First-principles data

## Sc2ZrSi2 (P4/mbm)
r²SCAN results
formation energy: -0.75 eV/atom

## monoclinic Ba2 F4 O3 W1 (Cc, monoclinic)
r²SCAN results
hole effective mass along the c axis: 6.4 m_0
hole effective mass perpendicular to the bc plane: 32 m_0

## orthorhombic Ga1 Se8 Ta2 V2 (Imm2, orthorhombic)
r²SCAN results
electron effective mass m$_e$* along the b direction: 0.62 m_0
electron m* (∥ a): 1.6 m_0
c-axis electron effective mass: 5.3 m_0

## orthorhombic Cu2 Pd1 Pt2 (Cmmm, orthorhombic)
r²SCAN results
ε$_2$ at 0.5 eV excluding the intraband (Drude) term: 94
ε$_2$ at 0.75 eV excluding the intraband (Drude) term: 63
ε$_2$ at 1 eV excluding the intraband (Drude) term: 45
ε$_2$ at 1.25 eV excluding the intraband (Drude) term: 33
ε$_2$ at 1.5 eV excluding the intraband (Drude) term: 25
ε$_2$ at 2 eV excluding the intraband (Drude) term: 17

## Ba3Y2WO9 (Immm)
r²SCAN shifted to the HSE06 gap results
n$_∞$: 2.03
clamped-ion dielectric permittivity ε(∞): 4.12
real refractive index (589 nm): 2.08
long-wavelength birefringence: 0.000
birefringence at a wavelength of 589 nm: 0.001
Abbe value: 28

## NaLiNi2F6 (R3)
r²SCAN+U results
average Bader volume per Na atom: 7.8 Å3
average Bader volume per Li atom: 3.2 Å3
average Bader volume per Ni atom: 8.8 Å3
average Bader volume per F atom: 13.5 Å3

## orthorhombic Hf3 N2 Ti1 (Amm2, orthorhombic)
r²SCAN results
optical reflectivity R at 450 nm: 46 %
optical reflectivity R at 550 nm: 44 %
optical reflectivity R at 633 nm: 43 %
optical reflectivity R at 650 nm: 43 %

## Cs2RbTlF4 (P2/m)
r²SCAN results
rubidium electric field gradient (V$_{zz}$): 2.96 ×10²¹ V/m²
(V$_{xx}$ − V$_{yy}$)/V$_{zz}$ at the Rb site: 0.25
unsigned quadrupole coupling constant (QCC) of Rb: 9.55 MHz
max. NQR freq. (Rb): 4.82 MHz
thallium electric field gradient (V$_{zz}$): 3.22 ×10²¹ V/m²
(V$_{xx}$ − V$_{yy}$)/V$_{zz}$ at the Tl site: 0.07

## Y3AuZn2 (P4/mmm)
r²SCAN results
stiffness coefficient c$_{11}$: 112 GPa
stiffness coefficient c$_{12}$: 56.2 GPa
stiffness coefficient c$_{13}$: 53.1 GPa
stiffness coefficient c$_{33}$: 107 GPa
stiffness coefficient c$_{44}$: 44.7 GPa
stiffness coefficient c$_{66}$: 47.8 GPa

## orthorhombic Al1 Ca2 Ge3 (Pnma, orthorhombic)
r²SCAN results
V/N: 22.9 Å³ per atom

## tetragonal B2 Nb2 Ru5 Sn1 (P4/mbm, tetragonal)
r²SCAN results
average net Bader charge per Nb atom: 1.36 e
average net Bader charge per Ru atom: -0.56 e
average net Bader charge per Sn atom: 0.52 e
average net Bader charge per B atom: -0.24 e

## orthorhombic Co1 Mn1 (Cmmm, orthorhombic)
r²SCAN results
remark: metallic, and in good metals electrons carry most of the heat
bulk/shear modulus ratio: 1.75
longitudinal wave velocity: 5.80 km s⁻¹
transverse speed of sound: 3.31 km s⁻¹
Debye-averaged speed of sound: 3.68 km s⁻¹
Debye characteristic temperature: 480 K
minimum lattice thermal conductivity κ$_{min}$: 1.3 W m-1 K-1

## tetragonal Mn1 Nb1 Ti2 (P4/mmm, tetragonal)
r²SCAN results
stiffness coefficient c$_{11}$: 300 GPa
stiffness coefficient c$_{12}$: 96.7 GPa
stiffness coefficient c$_{13}$: 106 GPa
stiffness coefficient c$_{33}$: 218 GPa
stiffness coefficient c$_{44}$: 50.3 GPa
stiffness coefficient c$_{66}$: 28.0 GPa

## orthorhombic Cu2 Se2 Si1 Te2 Zn1 (Fmm2, orthorhombic)
r²SCAN results
stiffness coefficient c$_{11}$: 103 GPa
stiffness coefficient c$_{12}$: 28.9 GPa
stiffness coefficient c$_{13}$: 50.7 GPa
stiffness coefficient c$_{22}$: 114 GPa
stiffness coefficient c$_{23}$: 49.9 GPa
stiffness coefficient c$_{33}$: 86.8 GPa

## tetragonal In1 Ni4 Sn6 (I-42m, tetragonal)
r²SCAN results
V/N: 19.5 Å³ per atom

## Ba2RhBi6 (P-3m1)
r²SCAN+rVV10 results
6p orbital population per Bi atom (occupied states): 3.5
centroid of the occupied Bi 6p PDOS (E$_F$ = 0): -2.70 eV